DFT results

Within TM, Cd$_4$HgSeTe$_4$ (No. 82) is found to have a calculated smallest direct gap of 0.569 eV. Within MACE-MPA-0 (machine-learned potential), Ba$_2$ZrSnO$_6$ (No. 123) is found to have a shear modulus (Hill average) of 82.25 GPa, a Young's modulus (Hill average) of 206.5 GPa, an elastic constant C11 of 259.4 GPa, an elastic constant C12 of 78.10 GPa, an elastic constant C13 of 80.84 GPa and an elastic constant C33 of 267.4 GPa. 1T-NbTe2 (P-3m1) (-1.5% uniaxial strain along [1-100]) was studied in rVV10, where its lowest optical phonon at the zone centre (negative if imaginary) equals 103.4 cm⁻¹. Within MS-PBEl, KCaI$_2$Br (No. 1) is found to have a calculated band gap of 4.93 eV. Within HSE06, Ag$_2$HgSe$_4$ (No. 88) is found to have a volume of 24.6 Å³/atom. Within r2SCAN, Nb$_2$WMo$_3$ (No. 35) is found to have a density of states within about 0.2 eV of the Fermi level of 0.543 states/eV per atom, a Drude plasma energy (mean over directions) of 6.726 eV and a resistivity times mean free path, ρλ (mean over directions) of 8.541 10⁻¹⁶ Ω m². Within rSCAN, MgO (Fm-3m) is found to have a calculated smallest direct gap of 5.698 eV. Experimentally, it has a band gap of 7.77 eV. PtAg (No. 59) was studied in PBEsol, where its formation energy equals 0.00 eV/atom. Zr$_3$S$_5$Se (No. 8) was studied in HSE06+D3(BJ), where its calculated smallest direct gap equals 1.428 eV. Within EAM (force field), MoNi5 (Cmmm) is found to have a lowest optical phonon at the zone centre (negative if imaginary) of 164.7 cm⁻¹. Within r²SCAN+SOC, TaNbCN (R3m) is found to have a volume of 11.0 Å³/atom. TiVMoRu (F-43m) was studied in PBEsol, where its calculated band gap equals 0.00 eV. Within PBEsol, In2Ga2AlAs5 (I-4m2) is found to have a lowest optical phonon at the zone centre (negative if imaginary) of 45.86 cm⁻¹. Within PET-OMat-S+D3(BJ) (machine-learned potential), Ba$_6$GeO$_8$ (No. 225) is found to have a shear modulus (Hill average) of 40.28 GPa, a Young's modulus (Hill average) of 102.7 GPa, an elastic constant C11 of 136.4 GPa, an elastic constant C12 of 45.76 GPa, an elastic constant C44 of 37.23 GPa and a Poisson's ratio (Hill average) of 0.275. Within PBEsol, NbMo$_7$ (No. 123) is found to have a lowest optical phonon at the zone centre (negative if imaginary) of 149.2 cm⁻¹. Within r²SCAN+D3(BJ), Fr2Cs2CuBr3 (Cmmm) is found to have a calculated band gap of 2.46 eV. Within r2SCAN, GeSi$_3$ (No. 156) ((0001) plane strained biaxially by +2.4%, remaining dimensions unchanged) is found to have an energy relative to the unstrained cell of 16.67 meV/atom and a mean in-plane stress, positive in tension of 5.179 GPa. CsBiSeTe (No. 160) was studied in PBEsol, where its shear modulus (Hill average) equals 16.43 GPa, its Young's modulus (Hill average) equals 41.78 GPa, its elastic constant C11 equals 52.41 GPa, its elastic constant C12 equals 14.92 GPa and its elastic constant C13 equals 21.61 GPa. Within PET-OMat-S (machine-learned potential), NiFe$_5$ (No. 10) is found to have a volume of 11.6 Å³/atom. Within PBEsol, copper (+2% uniaxial strain parallel to [001]) is found to have a density of states within about 0.2 eV of the Fermi level of 0.300 states/eV per atom, a mean Fermi velocity of 10.85 10⁵ m/s, a Drude plasma energy (mean over directions) of 9.074 eV, a Drude plasma energy (in the basal plane) of 9.066 eV, a Drude plasma energy (along c) of 9.091 eV and a resistivity times mean free path, ρλ (mean over directions) of 6.524 10⁻¹⁶ Ω m². Experiment gives unstrained Cu (Fm-3m) a plasma energy of 9 eV (approximate, Drude plasma energy), a plasma energy of 9.3 eV (bulk, Drude parameter) and a plasma energy of 8.4 eV (300 K, infrared Drude fit). KTaF6 (Fm-3m) was studied in HSE06 (remark: doubtful: it includes the strain energy of another functional's geometry), where its formation energy equals -3.40 eV/atom. Within SCAN+rVV10, MoWGe$_4$ (No. 65) is found to have a volume of 14.8 Å³/atom. Within LDA, YNi$_4$Sn (No. 65) is found to have a density of states within about 0.2 eV of the Fermi level of 0.755 states/eV per atom. ZrTiMo2N2 (Pm) was studied in PET-OMat-S (machine-learned potential) (remark: without LO-TO splitting), where its highest zone-center phonon frequency equals 570 cm-1.